{"formula": "(10-11) Ta4Nb3 surface", "sg": "R-3m", "case": "Nb termination above Nb and Ta", "xc": "r²SCAN", "work function [eV]": 3.78}
{"formula": "(111) antiperovskite Mn3IrN surface", "sg": "Pm-3m", "case": "N termination above Mn3Ir", "xc": "r²SCAN", "work function [eV]": 5.34}
{"formula": "EuAu2Si2", "sg": "I4/mmm", "case": "(001) surface, ending in half a plane of Eu over Si", "xc": "r²SCAN", "work function [eV]": 2.80}
{"formula": "(100) V3Te surface", "sg": "Pm-3n", "case": "a half-occupied layer of V termination above V2Te", "xc": "r²SCAN", "work function [eV]": 3.73}
{"formula": "(101) Mn7Pd9 surface", "sg": "I4/mmm", "case": "Mn2Pd2 termination above 2 Pd", "xc": "r²SCAN", "work function [eV]": 4.08}
{"formula": "Sc2Mo3Ge4", "sg": "Pnma", "case": "(010) surface, ending in Ge over Sc", "xc": "r²SCAN", "work function [eV]": 4.40}
{"formula": "(001) Sr2Mn3Sb2O2 surface", "sg": "I4/mmm", "case": "Sr termination above MnO2", "xc": "r²SCAN", "work function [eV]": 2.70}
{"formula": "(10-3) CeYb3S6 surface", "sg": "P2_1/m", "case": "S termination above 2 S", "xc": "r2SCAN+rVV10", "work function [eV]": 5.91}
{"formula": "Zr2TlC", "sg": "P63/mmc", "case": "(10-11) surface, ending in Zr over C", "xc": "r²SCAN", "work function [eV]": 3.17}
{"formula": "(101) Ir5Sn7 surface", "sg": "I4mm", "case": "a half-occupied layer of Sn termination above 2 Sn and Ir", "xc": "r²SCAN", "work function [eV]": 4.48}
{"formula": "(100) Ni2FeO4 surface", "sg": "Fd-3m", "case": "a half-occupied layer of Fe termination above Ni2O4", "xc": "r²SCAN", "work function [eV]": 5.63}
{"formula": "(001) Sr2PdCuGa4 surface", "sg": "Amm2", "case": "Sr termination above 2 Ga and Pd", "xc": "r²SCAN", "work function [eV]": 2.15}
{"formula": "LiEu4(CN2)3I3", "sg": "P63/mmc", "case": "(11-21) surface, ending in N over I, Eu, N, LiC2 (out of LiC3), N, Eu, I, N and Eu2I", "xc": "r²SCAN", "work function [eV]": 2.92}
{"formula": "(110) Zr3P surface", "sg": "P4_2/n", "case": "2 Zr termination above ZrP", "xc": "r²SCAN", "work function [eV]": 3.09}
{"formula": "(10-10) V6C2N surface", "sg": "P-31m", "case": "V2C termination above V2C", "xc": "r²SCAN", "work function [eV]": 3.49}
{"formula": "(11-20) Y3Mg3Ir2Ag surface", "sg": "P-62m", "case": "Mg termination above 2 Y", "xc": "r²SCAN", "work function [eV]": 3.07}